Calculated properties

hexagonal Mn2CoAuGe2 (No. 187) / GGA-PBE (remark: not the ground state) / N(E) within ~0.2 eV of EF 0.793 states/eV per atom / spin polarisation near the Fermi level -23.80 % / maximum local spin moment 3.058 Bohr magnetons